Computed values

Compound, Space group, Case, Method, Remark, Result
chalcopyrite AlAgSe2, -, "zirconium-on-aluminum substitution, 1 in 10", SevenNet-l3i5 (machine-learned potential), -, substitutional energy -0.23 eV
tetragonal Zn4CaGe3, "P4/mmm, no. 123", "neutral interstitial oxygen atom, 32-atom cell", BEEF-vdW, doubtful, mean density of states in a window of roughly ±0.4 eV centred on EF 0.201 states/eV per atom
rhombohedral ordered W1.5Mo1.5Al, "R32, no. 155", "neutral molybdenum vacancy, 32-atom cell, from the pure elements", DFT (PBEsol), -, formation energy E_f 3.66 eV
orthorhombic Au2CsAs, "Cmcm, no. 63", -, DFT (PBEsol), -, ΔHf -0.29 eV per atom
tetragonal FeAl19Ag4Ti8, "I4/mmm, no. 139", -, WC, -, mean density of states in a window of roughly ±0.4 eV centred on EF 0.486 states/eV per atom; spin polarisation in the vicinity of the Fermi level -9.38 %; highest spin moment of any atom 2.113 μB
tetragonal CuNi4Y2P3, "P-4m2, no. 115", "neutral copper-on-nickel antisite defect (site 3 of 3), 40-atom cell", DFT (r2SCAN), -, mean outward displacement of first-shell atoms from the defect site 0.025 angstrom; largest atomic shift in the host crystal 0.084 angstrom
tetragonal Ga2Ag2Ca, "P4/nmm, no. 129", -, DFT (PBEsol), -, mean density of states in a window of roughly ±0.4 eV centred on EF 0.441 states/eV per atom
orthorhombic VTaSi, "Pnma, no. 62", -, DFT (PBEsol), -, frequency of the lowest Γ-point optical mode (negative values denote imaginary frequencies) 103.7 cm⁻¹
monoclinic Pt3SSe2Te3, "Cm, no. 8", "two-dimensional (2D) nanosheet, 2 layers", r2SCAN+rVV10, doubtful, work function 5.55 eV
NaLiZnO2, C2/m, "(100) surface, 21.1 Å film", DFT (LDA), -, calculated band-gap energy 1.78 eV
(0001) trigonal In2Cu3 surface, "P-3m1, no. 164", 10.8 Å film, r2SCAN+rVV10, doubtful, mean density of states in a window of roughly ±0.2 eV centred on EF 0.431 states/eV per atom
Ga2PdSc3, -, "(101) thin film, about 9 Å thick ({310} on the underlying cubic axes), with Pb for the outermost Ga", MS-PBEl, -, work function 3.47 eV
cubic SnTi3, "Pm-3m, no. 221", "manganese-on-titanium substitution, 1 in 24", MACE-MPA-0 (machine-learned potential), -, substitutional energy 0.43 eV
orthorhombic Ni2V4P3, "Amm2, no. 38", -, MS0, doubtful: it includes the strain energy of another functional's geometry, ΔHf -0.74 eV per atom
(001) tetragonal AuNi surface, "P4/nmm, no. 129", 20.8 Å film, PBEsol+DMFT, -, maximum PM-phase persistent d-shell moment 0.415 μB; instantaneous d-shell moment (maximum over sites) 1.026 μB; m*/m_band 2.595
monoclinic Ni3Pd2PtMnFe, "Pm, no. 6", -, AM05, doubtful: it includes the strain energy of another functional's geometry, ΔHf 0.02 eV per atom
(110) orthorhombic V3C surface, "Cmcm, no. 63", 8.4 Å film, DFT (LDA), -, mean density of states in a window of roughly ±0.2 eV centred on EF 0.823 states/eV per atom
trigonal Re2NiO8, "P-3m1, no. 164", "two-dimensional (2D) nanosheet, 1 layer", rMS-RPBEl, -, electron affinity 5.19 eV
(11-20) hexagonal Al2SrAs2 surface, "P63/mmc, no. 194", 4.0 Å film, PBEsol+D3(BJ), -, electron affinity 2.56 eV
(100) tetragonal In3Pd2 surface, "P4/mbm, no. 127", 3.6 Å film, DFT (r2SCAN), doubtful, mean density of states in a window of roughly ±0.2 eV centred on EF 0.575 states/eV per atom
MgCdCuZn3O6, P3, -, DFT (PBEsol), -, mean density of states in a window of roughly ±0.4 eV centred on EF 0.390 states/eV per atom; spin polarisation in the vicinity of the Fermi level -67.94 %; highest spin moment of any atom 0.575 μB; ΔH_mix relative to MgCd2Zn3O6 (P31m) and MgCu2Zn3O6 (P31m) 17.09 meV/atom
(10-11) rhombohedral CaKBr3 surface, "R-3, no. 148", 12.5 Å film, DFT (LDA), -, VBM depth below vacuum 6.34 eV
orthorhombic AgCo2Sc5, "Fmmm, no. 69", "neutral silver-on-cobalt antisite defect, 32-atom cell", hybrid DFT (HSE06), -, mean density of states in a window of roughly ±0.4 eV centred on EF 0.737 states/eV per atom
CrFrSe2, -, "(11-20) thin film, about 8 Å thick (on the ordered crystal's own axes), with Na for the outermost Fr", HISS, -, net spin moment 0.75 μB per atom
(101) CuAu I surface, -, 11.1 Å film, r2SCAN+SOC, doubtful: it includes the strain energy of another functional's geometry, surface energy per unit area 1.16 J m-2
(110) tetragonal InCrHf2 surface, "P4/mmm, no. 123", 6.9 Å film, DFT (PBEsol), -, work function 4.42 eV
monoclinic Pt8Y2P, "Cm, no. 8", "neutral interstitial nitrogen atom, 33-atom cell", SCAN+rVV10, -, mean density of states in a window of roughly ±0.4 eV centred on EF 0.410 states/eV per atom
(11-20) rhombohedral InHf6N surface, "R-3, no. 148", 4.2 Å film, hybrid DFT (HSE06), -, work function 3.60 eV
(100) tetragonal CdK2GeSe4 surface, "I-42m, no. 121", 4.0 Å film, r2SCAN+D3(BJ), -, electron affinity 3.22 eV
(11-20) rhombohedral MnLa2MgO6 surface, "R-3, no. 148", 8.2 Å film, DFT (PBEsol), -, net spin moment 0.30 μB per atom
KLi6BiO6, R-3m, -, mBJ, -, calculated widest gap in the density of states around EF 3.350 eV; calculated energy separation between the highest filled and lowest empty states 3.090 eV
tetragonal RuVNb4, "P4/mmm, no. 123", -, DFT (PBEsol), -, average volume per atom 16.1 Å3/atom